DFT results

We ran r²SCAN molecular dynamics on the recoil ejection of HfF from the surface of initially bare monoclinic HfO2(-111), then modified (O replaced by 2 F: 5.3 per nm²) (kick along the outward normal to the group HfF as a whole, which has 3 Hf-O and 4 Hf-F bonds to the surface and whose Hf lies 1.86 Å below the highest atom, 1.31 nm² cell at 0 K, one trajectory after a recoil of 20.54 eV) (remark: may be off, as the trajectory didn't conserve energy well) and found that its rise of the HfF (at 13.13 fs) is 0.580 Å, its rise of the HfF (at 23.66 fs) is 1.03 Å, its rise of the HfF (at 37.04 fs) is 1.55 Å, its rise of the HfF (at 51.36 fs) is 2.04 Å, its rise of the HfF (at 68.49 fs) is 2.53 Å and its rise of the HfF (at 88.5 fs) is 3.02 Å.